{"compound": "Ni on the Cu site at the (112)[1-10] symmetric tilt grain boundary in θ-CuAl2", "system": "substituted for the most compressed Cu atom, one solute atom per 0.83 nm² of grain boundary", "method": "r2SCAN meta-GGA", "remark": "not checked against measurements", "segregation energy from a substitutional site in bulk CuAl2 (negative if bound) [eV]": -0.21}
{"compound": "Sn substituting for Al at the coincidence interface of Al-terminated θ-CuAl2(001) with two sheets of graphene", "system": "most compressed Al lattice site, one substitutional solute per 1.08 nm² of interface, 3:20 surface-cell coincidence, 15° rotation between lattices, graphene strain 3.5% / -0.4%", "method": "r2SCAN+rVV10", "remark": "not checked against measurements; an idealized interface, with no sites tried inside the graphene", "segregation energy from a substitutional site in bulk CuAl2 (negative if bound) [eV]": 0.15}